Computed values

[DFT (r2SCAN)] InTi3Mg2 (Amm2): mean interatomic distance between magnesium and its 12 nearest neighbouring atoms = 3.015 Å
[DFT (r2SCAN)] Ga2AgSc2(010) surface (C2/m), slab thickness = 8.5 Å: D(E) averaged from about 0.2 eV below to about 0.2 eV above EF = 0.790 states/eV per atom
[DFT-PBEsol] Fe8Al7Pt (Fd-3m), far pair (remark: doubtful): d_min(Pt–Pt) = 4.962 Å
[hybrid DFT (HSE06)] Ga5Co6Ge (Cmmm): net magnetization = 0.40 μB/atom
[DFT (r2SCAN)] NiCo2Ru2Si10(110) surface (C2/m), slab thickness = 9.1 Å: calculated band gap Eg = 0.00 eV
[DFT (r2SCAN)] ScBN2(001) surface (C2/m), slab thickness = 9.8 Å: mean nearest-neighbor separation = 1.690 Å, separation of the film's two opposite outermost atomic planes = 7.246 Å, minimum interatomic distance = 1.429 Å
[TM] ordered YPt2In0.5Ga1.5 (P-4m2), neutral V_Ga defect (5-fold site), 30-atom supercell, elemental reference states (remark: doubtful: it includes the strain energy of another functional's geometry): formation energy = 2.17 eV
[rMS-RPBEl] NbMoSe4, neutral Se vacancy (next to 2 Mo and 1 Nb) in a sheet, 36-atom cell: WF = 5.22 eV
[DFT (LDA)] In5Bi2Te (Fmm2), neutral Te vacancy, 32-atom cell, from the pure elements (remark: doubtful: it includes the strain energy of another functional's geometry): formation energy = 1.83 eV
[vdW-DF-C09] Hf8Sn (I4/mmm) (remark: doubtful: it includes the strain energy of another functional's geometry): E_form = -0.12 eV/atom
[r2SCAN+rVV10] CuInTe2 (I-42d), Mo substituting for In, 1 in 8: ΔE_sub = 2.69 eV
[PBEsol+D3(BJ)] BaSrCaLaTe4 (P2/m): D(E) averaged from about 0.4 eV below to about 0.4 eV above EF = 0.395 states/eV per atom